r2SCAN+rVV10 gives Ti_1 on Ru(10-10) (remark: this method missed its lab check on barriers; the slab's magnetism may be an artefact) an Ea for hopping along the fast-diffusion direction of 0.121 eV and a second-lowest directional hopping barrier for surface diffusion of 1.057 eV.